At the DFT (LDA) level, BaSrCaAg3O6 [Cm] (remark: doubtful: it includes the strain energy of another functional's geometry) shows a mixing enthalpy with respect to C2/m BaSr2Ag3O6 and C2/m BaCa2Ag3O6 of 0.994 meV atom⁻¹.